formula	symmetry	functional	remark	ω_max(Γ) [cm^-1]
Co5 Zr1	F-43m	PBEsol	without LO-TO splitting	376
NaLiNb2Se4	P-3m1	PBEsol	without LO-TO splitting	368